First-principles data

According to RPBE on r2SCAN geometries, Ca diffusing by the vacancy mechanism in TiRu in Pm-3m, no. 221 (on the Ti sublattice, in a pair with one Ti vacancy) (remark: not checked against measurements; an upper bound; activation energies built on it missed their lab check) has a 3D migration barrier of 2.40 eV and a highest transition-state energy among the impurity hops, referenced to the ground-state impurity–vacancy complex of 1.32 eV.
According to HSE06 hybrid DFT, a complex of Sn at the Ga position and Mg at the Ga position (Sn_Ga–Mg_Ga) in monoclinic gallia (charge +1, spin 1/2, on the Ga site with 6 O at a mean 2.00 Å and the Ga site with 6 O at a mean 2.00 Å, about C1 symmetry, nucleus: O with 2 Ga at 1.92 to 2.09 Å and 1 Mg at 2.12 Å, with the most spin) has a principal component of A(¹⁷O) with the smallest absolute value of 75.2 MHz, a ¹⁷O principal hyperfine coupling constant (middle by magnitude) of 77.7 MHz, a principal component of A(¹⁷O) with the largest absolute value of -311 MHz and a core-polarization contribution to the ¹⁷O isotropic hyperfine coupling constant of 110 MHz.
According to r2SCAN+rVV10//rev-vdW-DF2, atomic N adsorbed on Mo(110) precovered with 1.1 PhMe per nm² (1.75 nm² surface supercell) (remark: the same calculation in rev-vdW-DF2 missed its lab check on clean surfaces) has a formation energy relative to NH3(g) and H2(g) of -1.01 eV.
According to HSE06-D3(BJ) on r2SCAN+rVV10 geometries, one Ar atom on free-standing monolayer 1H-WS2 with a vacancy of one W and three of its S neighbours (cut from the upper face) (remark: r2SCAN+rVV10 missed its lab check on the few such cases measured; the defect has reconstructed, with an atom moved to another site; partly strain, at r2SCAN+rVV10's lattice constant) has a ΔETS for permeation (vs. free gas) of 4.08 eV, a barrier to pass through the sheet from the upper-side physisorption well of 4.28 eV and an energy barrier from the in-pore well to the highest point of the permeation path of 4.27 eV.
At the optB88-vdW//rev-vdW-DF2 level, acac adsorbed on Rh(100) (acac: acetylacetonate) (remark: the same calculation in rev-vdW-DF2 missed its lab check) shows a formation energy E_f with respect to gaseous CH4, H2O and H2 of 3.61 eV.
At the DFT (PBEsol) level, a random distribution of Mn on the Ru sublattice of ruthenium metal (Ru) in P63/mmc, no. 194 (12.0 defects per 100 lattice sites, initialized ferromagnetically) shows a crystal density of 12.3 g/cm3 and a volumetric strain with respect to the ideal crystal with an equal number of sites (error bar of at least 0.5 percentage points) of -2.5 %.
At the rev-vdW-DF2 level, the band of the torsion of OH bonded to Hf (mixed with the bend of OH bonded to Hf; motion of the slab's own bonds; one mode per cell) at the reacting site after the step O-H* + O-Hf(OH)3* → (O)2Hf(OH)2* + H2O (earlier: HfCl4 binds at O-H and loses Cl as HCl, then H2O replaces the grafted group's Cl with OH, releasing HCl (three times)) on hydroxylated monoclinic HfO2(-111) slab carrying 2.3 bridging and 2.3 terminal OH groups per square nanometer (1.3 nm² supercell) (remark: not checked against measurements; the product may have lower forms; less sure, as it couples to atoms that were held) shows an IR intensity per cell with the field normal to the surface of 35 km/mol.
At the r2SCAN meta-GGA level, a complex of the O vacancy and F at the O position (V_O–F_O) in hafnium orthosilicate (HfSiO4) in I41/amd, no. 141 (defect charge of +3) shows a Bader charge of one O atom 3.2 Å from the defect center (higher value of the 2 types at that distance) of -1.47 e, an avg. Bader charge (2 O sites, 3.3 Å from defect center) of -1.48 e, a net Bader charge of one oxygen atom located 3.5 Å from the centre of the defect of -1.47 e, an avg. Bader charge (2 Si sites, 3.6 Å from defect center) of 3.19 e, a net Bader charge of one hafnium atom located 3.6 Å from the centre of the defect of 2.76 e and a net Bader charge of one hafnium atom located 3.8 Å from the centre of the defect of 2.71 e.
At the harmonic transition-state theory on r2SCAN+rVV10//rev-vdW-DF2 level, the elementary step O2* → 2 O* on the Si termination of tetragonal WSi2(112) at a precoverage of 12.9 O nm⁻² (1.24 nm² surface supercell) (remark: the same calculation in rev-vdW-DF2 missed its lab check on clean surfaces' barriers; the surface itself rearranges; the layer rearranges into a higher form than its reference, and a lower one may exist; may include a further rebuilding of the surface; any barrier to entering the layer is left out) shows a decadic logarithm of the reactive sticking coefficient at 300 °C in the absence of blocking by the layer of 0.0.
At the r2SCAN with HSE06 band edges level, Au at the In position (Au_In) in ordered In0.125Al0.875N in Cm, no. 8 (ordered alloy, μ(Au) = -0.94 eV, μ(In) = 0 eV, with μ = 0 for each pure element) (remark: not checked against measurements) shows a formation energy (charge +2, Fermi level at VBM) of 4.22 eV, a formation energy (charge +1, Fermi level at VBM) of 4.43 eV, a formation energy (charge 0, Fermi level at VBM) of 5.88 eV, a formation energy (charge -1, Fermi level at VBM) of 8.09 eV, a formation energy (charge -2, Fermi level at VBM) of 10.95 eV and a ΔHf (EF = E_VBM + Eg/2) of 5.83 eV.
According to r2SCAN+rVV10, polar Pca2₁ ZrO2 with cation-site fractions of 6.25% Y and 6.25% V (zero stress, single Zr28Y2V2O64 SQS, single domain, axis 1 ∥ long axis, axis 3 ∥ P (fluorite reference)) has a clamped-ion component C33 of the elastic tensor of 431 GPa.
At the r2SCAN on r2SCAN+rVV10 geometries level, 2H-phase WS2 (P63/mmc) with 4.17% Fe-for-W substitution (dopant concentration 7.7×10²⁰ cm⁻³) (bulk layered crystal, periodic array of neutral dopants, at the pristine r2SCAN+rVV10 lattice, dopant on a -6m2 site, spin-orbit coupling not included) (remark: not checked against measurements; another form is close in energy, and other methods may prefer it) shows a total magnetization per dopant atom of 2.01 Bohr magnetons, an atom-resolved magnetic moment M(Fe) of 3.13 Bohr magnetons and a magnetic moment on the nearest neighbors of Fe of 0.31 Bohr magnetons.
At the ωB97M-V//ωB97X-D3(BJ) level, the reaction of SnH2Cl2 with H2 to form SnH3Cl and HCl in the gas phase shows a ΔrH(298 K) of 70.2 kJ/mol, a ΔGr at 1 bar and 100 °C of 63.2 kJ/mol, a ΔGr at 1 bar and 200 °C of 61.6 kJ/mol, a ΔGr at 1 bar and 300 °C of 60.1 kJ/mol and a ΔGr at 1 bar and 400 °C of 58.8 kJ/mol.
According to r2SCAN+rVV10, a free-standing (101) film of 6 cation layers cut from anatase (I41/amd) TiO2 (2×1 cell, bare, doped with 2 In for Ti and 1 O vacancy per 39 Å² cell, dopants in the second cation layer) (remark: not checked against measurements; the k-mesh can miss a band edge) has an ionization potential (IP) at the face nearest the dopants of 7.08 eV, an ionisation potential of the surface furthest from the dopants of 7.58 eV, an E_vac − E_CBM at the surface near the dopants of 4.49 eV, an electron affinity of the far surface of 4.98 eV and a computed band gap (counting any surface states) of 2.60 eV.
At the PBEsol on HSE06 geometries level, B on Si's site next to Mg on Si's site in 4H-SiC in P63mc (4H polytype, charge -2, spin 1/2, on the quasi-cubic site of Si and the quasi-cubic site of Si, about C1 symmetry, nucleus: Si with 4 C at 1.87 to 1.91 Å, 1.88 Å from the atom with the most spin) (remark: the isotropic part lacks core polarization) shows an isotropic HFCC of ²⁹Si of 20.1 MHz and an anisotropic HF interaction constant b for ²⁹Si (defined by A∥ = a + 2b) of 0.63 MHz.
At the RPBE at r2SCAN's lattice level, a complex of N at the O position and Mg at the Al position (N_O–Mg_Al) in α-aluminium oxide in R-3c, no. 167 (charge +2, C1 symmetry, local vibrational mode: the only one) (remark: its lab check passed, but had no case like this; may lie within the host's longitudinal optical band) shows a harmonic frequency of 882 1/cm.